We ran DD-PBE0 on HSE06 geometries on the Mg-vacancy pair (MgSi–VO) in α-quartz SiO2 (charge +1, spin 1/2, about C1 symmetry, nucleus: Si with 4 O at 1.59 to 1.67 Å, 1.67 Å from the atom with the most spin) (remark: HSE06, which gave the structure, may spread the hole too far) and found that its local spin population from Voronoi analysis is -0.009 electrons. When a Ta interstitial defect (Ta_i) in β-Si3N4 (charge -2, spin 1/2, about C1 symmetry, nucleus: Si with 4 N at 1.78 to 1.83 Å, 2.58 Å from the atom with the most spin) is calculated with PBEsol on HSE06 geometries (remark: a lower, rearranged state exists), the local spin population from Voronoi analysis is 0.007 electrons. We ran DD-PBE0 on HSE06 geometries on the La-vacancy pair (LaHf–VO) in baddeleyite-type HfO2 (charge -2, spin 1/2, on the O site with 3 Hf at a mean 2.08 Å, about C1 symmetry, nucleus: Hf with 7 O at 2.10 to 2.24 Å, 3.27 Å from the atom with the most spin) and found that its local spin population from Voronoi analysis is 0.121 electrons. When a substitutional Cu impurity (CuSi) in Si (charge 0, spin 1/2, about Cs symmetry, nucleus: Si with 1 Cu at 2.28 Å and 3 Si at 2.32 to 2.37 Å, 3.8 Å from the atom with the most spin) is calculated with DD-PBE0 on HSE06 geometries (remark: not the lowest state that a search found; not HSE06's ground state; may be spin-contaminated; sensitive to the k-mesh), the local spin population from Voronoi analysis is 0.061 electrons. When Zn on Si's site in 4H-SiC [P63mc] (4H polytype, charge 0, spin 1, on the hexagonal site of Si, about Cs symmetry, nucleus: Si with 4 C at 1.87 to 1.90 Å, 3.71 Å from the atom with the most spin, mean of 2 alike) is calculated with r2SCAN on HSE06 geometries, the local spin population from Voronoi analysis is 0.008 electrons. When a vacancy of Ga in zinc-blende GaAs [F-43m] (charge -1, spin 1, about C3v symmetry, nucleus: As with 3 Ga at 2.44 to 2.46 Å, with the most spin, mean of 3 alike) is calculated with DD-PBE0 on HSE06 geometries (remark: probably depends on the cell's size), the local spin population from Voronoi analysis is 0.309 electrons. We ran HSE06 on a Cu-on-Si substitution (CuSi) in sinoite (Si2N2O) (charge +1, spin 2, about C1 symmetry, nucleus: Si with 1 O at 1.61 Å and 3 N at 1.70 to 1.76 Å, 3.0 Å from the atom with the most spin) and found that its local spin population from Voronoi analysis is 0.000 electrons, its atomic s spin population ρ_s (PAW sphere) is -0.004 electrons, its net p-electron spin within the atom's projector augmented-wave sphere is -0.008 electrons and its d-projected spin magnetization within the atom's PAW sphere is 0.005 electrons. When a Fe-on-In substitution (FeIn) in cubic In2O3 (charge 0, spin 5/2, on the In site with 6 O at a mean 2.19 Å, about C2 symmetry, nucleus: Fe with 6 O at 2.02 to 2.16 Å, part of the defect and with the most spin) is calculated with r2SCAN on HSE06 geometries, the local spin population from Voronoi analysis is 4.198 electrons. We ran HSE06 on the F-vacancy pair (FO–VO) in HfZrO4 [No. 7] (polar orthorhombic phase, Hf and Zr in alternate (001) planes, charge 0, spin 1/2, on the O site with 2 Hf and 1 Zr at a mean 2.11 Å and the O site with 2 Hf and 2 Zr at a mean 2.19 Å, about C1 symmetry, nucleus: Hf with 6 O at 2.07 to 2.38 Å, 3.27 Å from the atom with the most spin) and found that its local spin population from Voronoi analysis is 0.142 electrons, its atomic s spin population ρ_s (PAW sphere) is 0.001 electrons, its net p-electron spin within the atom's projector augmented-wave sphere is 0.001 electrons and its d-projected spin magnetization within the atom's PAW sphere is 0.103 electrons. When the vacancy-F pair (V_Ge–F_i) in zinc-blende SiGe (an ordered alloy, charge -2, spin 1/2, about Cs symmetry, nucleus: Ge with 4 Si at 2.40 to 2.43 Å, 4.13 Å from the atom with the most spin, mean of 2 alike) is calculated with PBEsol on HSE06 geometries, the local spin population from Voronoi analysis is 0.022 electrons. We ran r2SCAN on HSE06 geometries on the W-vacancy pair (WIn–VGa) in InGaZnO4 [No. 10] (Ga and Zn ordered in rows, charge +2, spin 1, on the In site with 6 O at a mean 2.19 Å, about C1 symmetry, nucleus: W with 7 O at 1.79 to 2.44 Å, part of the defect, 4.5 Å from the atom with the most spin) and found that its local spin population from Voronoi analysis is 0.000 electrons. When a Fe-on-Ti substitution (FeTi) in rutile TiO2 (charge +1, spin 3/2, about C2v symmetry, nucleus: Ti with 6 O at 1.92 to 2.02 Å, 2.94 Å from the atom with the most spin, mean of 2 alike) is calculated with r2SCAN on HSE06 geometries (remark: this charge is never the stable one; the ground state is unsure), the local spin population from Voronoi analysis is 0.002 electrons.